Calculations on an extra carbon atom in an interstitial position near the SiO<sub>2</sub>/SiC(11-20) boundary (4H polytype) (0.8 Å into the amorphous SiO2 from interface 1, bonded to 1 C + 1 O at charge +2, bonded to 1 C + 1 O + 1 Si at charge 0) with r²SCAN (remark: one site in one model; shallow levels aren't counted) yield a favoured charge state with the Fermi energy at the 4H-SiC VBM of 2 e and a stable charge state for E<sub>F</sub> at the 4H-SiC conduction band minimum of 0.00 e.